Computed values

Task: estimate the PBE+U result for EuAl2Sb4 (Pnma).
Answer: enthalpy of formation -0.34 eV/atom

Q: What does DFT-PBEsol give for MgHfH3 (Cmcm)?
A: The enthalpy of formation is -0.24 eV/atom.

Task: estimate the DFT (r2SCAN) result for ordered Zr₀.₅Ti₀.₅N (No. 123).
Answer: enthalpy of formation -1.90 eV/atom

Q: What does PBE+D3(BJ) give for W₃TiSSe₇ (No. 156)?
A: The enthalpy of formation is -0.70 eV/atom.

Q: What does DFT-PBE give for ordered ZnS₀.₅Se₀.₅ (No. 31) (remark: doubtful: it includes the strain energy of another functional's geometry)?
A: The enthalpy of formation is -0.74 eV/atom.

Task: estimate the DFT-PBEsol result for CuAu (No. 221).
Answer: enthalpy of formation -0.05 eV/atom
When CuAu (phase not stated) is measured, the formation enthalpy is -4.46 kcal/mol (298.15 K).

Task: estimate the PBE+D3(BJ) result for B₄N₃P (No. 187).
Answer: enthalpy of formation -0.26 eV/atom

Task: estimate the DFT-PBEsol result for L12 TiRh₃.
Answer: enthalpy of formation -0.64 eV/atom

Q: What does DFT-PBE give for Ni7Al2Sn2 (P-6m2)?
A: The enthalpy of formation is -0.27 eV/atom.

Task: estimate the DFT-PBEsol result for Ta₃Mo₃ZnGe (No. 146) (remark: doubtful: it includes the strain energy of another functional's geometry).
Answer: enthalpy of formation -0.12 eV/atom

Q: What does DFT-PBE give for Li₂CuN (No. 156) (remark: doubtful: it includes the strain energy of another functional's geometry)?
A: The enthalpy of formation is -0.13 eV/atom.

Task: estimate the DFT-PBE result for FeCo₃B₂ (No. 42).
Answer: enthalpy of formation -0.26 eV/atom